Simulation summary

Compound; Space group; System; Functional; Remark; Mean inverse phonon lifetime at 2 THz from defect-induced force-constant changes alone [ns⁻¹]; Mean inverse phonon lifetime at 3 THz from defect-induced force-constant changes alone [ns⁻¹]; Mean inverse phonon lifetime at 4 THz from defect-induced force-constant changes alone [ns⁻¹]; Mean inverse phonon lifetime at 6 THz from defect-induced force-constant changes alone [ns⁻¹]; Mean inverse phonon lifetime at 8 THz from defect-induced force-constant changes alone [ns⁻¹]; Mean inverse phonon lifetime at 12 THz from defect-induced force-constant changes alone [ns⁻¹]
4H-SiC; P63mc; point defect Nb_C, 4H crystal with 1E20 cm-3 defects of charge +2 and spin 2S = 1, Nb sitting off the k-type C lattice site, carrier-phonon scattering omitted; PBEsol (partly with r2SCAN force constants) + T-matrix and Boltzmann transport; "the same calculation in r2SCAN missed its lab check on dopants that give free carriers; the defect's scattering is probably a little low; leaves out scattering by the defect's spin or reorientation; from a small supercell, whose images affect the defect strongly"; 0.41; 2.2; 8.0; 130; 200; 220